Computed values

Formula & Symmetry & Theory & Remark & ΔEf [eV per atom] \\
\hline
Nb3Rh & Fm-3m & RPA@r²SCAN & - & -0.24 \\
Ag5Pb & R32 & DFT (r2SCAN) & - & 0.06 \\
Ga2In2Se3Te & #160 & rVV10 & - & -0.45 \\
Co4YMg & #216 & rVV10 & - & -0.16 \\
SnHf3Se6Te2 & #10 & r²SCAN+D3(BJ) & - & -1.13 \\
Ba2SrCaCu & P4/mmm & optB86b-vdW & doubtful: it includes the strain energy of another functional's geometry & 0.01 \\
SnAu2Sc & #123 & SCAN & - & -0.64 \\
Pb4O2F2IBr & #35 & DFT-PBEsol & - & -1.51 \\
SnPb2S2Se & #156 & hybrid DFT (HSE06) & - & -0.49 \\
Pb2K2S3 & #12 & hybrid DFT (HSE06) & - & -0.83 \\
CdPt2Ru & #123 & DFT (LDA) & doubtful: it includes the strain energy of another functional's geometry & -0.07 \\
Zn2Cd3Te5 & #44 & rev-vdW-DF2 & doubtful: it includes the strain energy of another functional's geometry & -0.39 \\
SnCuAuZr & #47 & SCAN & - & -0.42 \\
MoTaNb2 & #12 & hybrid DFT (HSE06) & - & -0.04 \\
Fe2SrBaO6 & #225 & DFT (r2SCAN) & - & -2.23 \\
Ru3W & #59 & hybrid DFT (HSE06) & doubtful: it includes the strain energy of another functional's geometry & -0.06 \\